First-principles data

Calculations on ZrTiVN₃ (space group P3m1) with PET-OMat-S (machine-learned potential) yield a V/N of 10.2 Å3/atom. With LDA, we obtain for CsGa₇ (space group R3̄m) (under uniaxial strain of +2% in the [0001] direction, other dimensions fixed) a computed electronic band gap of 0.00 eV.